Simulation summary

We ran r²SCAN on Ta6Fe7 μ phase and found that its dNN(Fe–Fe) is 2.44 Å, its dNN(Ta–Ta) is 2.58 Å and its minimum tantalum–iron bond distance d_min is 2.72 Å. We ran r²SCAN+rVV10 on C10H22N2O in #15 and found that its minimum hydrogen–oxygen bond distance d_min is 0.99 Å, its minimum hydrogen–nitrogen bond distance d_min is 1.02 Å and its minimum carbon–hydrogen bond distance d_min is 1.09 Å. We ran r²SCAN on Ra2PmSbO6 in #225 and found that its minimum antimony–oxygen bond distance d_min is 2.00 Å, its minimum promethium–oxygen bond distance d_min is 2.32 Å and its minimum radium–oxygen bond distance d_min is 3.06 Å. When the Sc-Zr-Ag compound ScZrAg4 in #123 is calculated with r²SCAN, the dNN(Ag–Ag) is 2.89 Å, the minimum scandium–silver bond distance d_min is 2.91 Å and the minimum zirconium–silver bond distance d_min is 2.94 Å. We ran r²SCAN on the calcium gadolinium silver sulfide CaGdAgS3 in #12 and found that its minimum silver–sulfur bond distance d_min is 2.48 Å, its minimum gadolinium–sulfur bond distance d_min is 2.76 Å and its minimum calcium–sulfur bond distance d_min is 2.93 Å. We ran r²SCAN+rVV10 on TiSe2 (titanium(IV) selenide) in #166 and found that its minimum titanium–selenium bond distance d_min is 2.55 Å. We ran r²SCAN+rVV10 on LiSbBr6 in #12 and found that its minimum antimony–bromine bond distance d_min is 2.58 Å and its minimum lithium–bromine bond distance d_min is 2.74 Å. When the Fe-Pt compound Fe3Pt2 in #43 is calculated with r²SCAN, the minimum iron–platinum bond distance d_min is 2.57 Å. We ran r²SCAN on the lanthanum rhodium copper silicide La3Rh2Cu2Si4 in #71 and found that its minimum rhodium–silicon bond distance d_min is 2.40 Å, its minimum copper–silicon bond distance d_min is 2.45 Å, its minimum lanthanum–copper bond distance d_min is 3.19 Å and its minimum lanthanum–rhodium bond distance d_min is 3.20 Å. When CaBrCl (calcium bromide chloride) in #156 is calculated with r²SCAN+rVV10, the minimum calcium–chlorine bond distance d_min is 2.75 Å and the minimum calcium–bromine bond distance d_min is 2.89 Å. When LiBiCuO3 in P-1 is calculated with r²SCAN, the minimum copper–oxygen bond distance d_min is 1.92 Å, the minimum lithium–oxygen bond distance d_min is 1.94 Å and the minimum bismuth–oxygen bond distance d_min is 2.10 Å. We ran r²SCAN on the Sr-Au-In compound Sr3Au2In in #123 and found that its minimum strontium–gold bond distance d_min is 3.30 Å and its minimum strontium–indium bond distance d_min is 3.51 Å.